First-principles data

* monoclinic Bi₃SnS₆ in #11: r2SCAN+rVV10 ΔE_f -0.37 eV/atom
* triclinic SrFe(CO₃)₂ in #2: r2SCAN+U ΔE_f -2.06 eV/atom
* rhombohedral Li₄PmHo₃Se₈ in #166: DFT-r2SCAN ΔE_f -1.95 eV/atom
* monoclinic Y₂FeSn₂ in #12: DFT-r2SCAN ΔE_f -0.56 eV/atom
* SrLaCuSbO6 in Pc: DFT-r2SCAN ΔE_f -2.35 eV/atom
* tetragonal Sc₂NiCu in #123: DFT-r2SCAN ΔE_f -0.37 eV/atom
* tetragonal V₅RhPt₄ in #123: DFT-r2SCAN ΔE_f -0.59 eV/atom
* rhombohedral Bi₇IrBr₁₂ in #166: r2SCAN+rVV10 ΔE_f -0.66 eV/atom
* cubic Fr₂RbRuF₆ in #225: DFT-r2SCAN ΔE_f -2.61 eV/atom
* trigonal Nb₃SIBr₆ in #156: r2SCAN+rVV10 ΔE_f -1.13 eV/atom
* FrNp3O9 in P-1: r2SCAN+U ΔE_f -2.91 eV/atom
* monoclinic Pd₂Pt₃B₂ in #12: DFT-r2SCAN ΔE_f -0.21 eV/atom
* orthorhombic Ti₆CCl₁₄ in #64: r2SCAN+U ΔE_f -1.71 eV/atom
* triclinic C₂₀H₃₆Cl₂CuN₁₂O₈ in #2: r2SCAN+rVV10 ΔE_f -0.15 eV/atom
* monoclinic Tl₂SrCeS₄ in #10: r2SCAN+rVV10 ΔE_f -1.54 eV/atom
* C5H6N10O in P-1: r2SCAN+rVV10 ΔE_f 0.10 eV/atom
* tetragonal Ba₂SbTe₅ in #107: r2SCAN+rVV10 ΔE_f -1.01 eV/atom
* cubic TaPtCuZn in #216: DFT-r2SCAN ΔE_f -0.34 eV/atom
* CuMnBr6 in C2/m: r2SCAN+U+rVV10 ΔE_f -0.51 eV/atom
* monoclinic Ga₄SiSe₇ in #7: r2SCAN+rVV10 ΔE_f -0.55 eV/atom
* monoclinic TiSeO₃F₂ in #14: r2SCAN+rVV10 ΔE_f -2.39 eV/atom
* monoclinic Li₅PaS₅ in #12: DFT-r2SCAN ΔE_f -1.61 eV/atom
* tetragonal Pd₂In₂Bi in #127: DFT-r2SCAN ΔE_f -0.33 eV/atom
* tetragonal Zr₄NbC₄ in #87: DFT-r2SCAN ΔE_f -0.85 eV/atom